Calculated properties

At the r2SCAN ΔSCF on r2SCAN+rVV10 geometries level, a surface Hf atom (bonded to 6 O, and to Cl of the adsorbate; 1.3 Å below the adsorbate-free surface's top heavy atom; one of 3 alike) beside the adsorbed product of the step TiCl3* → TiCl2* + Cl* (earlier: TiCl4 dissociates at its bond to Cl) on pristine monoclinic HfO2(-111) (adsorption density 0.76 nm⁻²) (remark: its lab check passed, but had no case like this; its calibration, in a metal, may not carry over; the product may have lower forms; less sure for a transition metal in a compound) shows a Hf 4f7/2 binding energy (referenced to the vacuum level of the adsorbate-free surface, calibrated to one measured line) of 21.85 eV.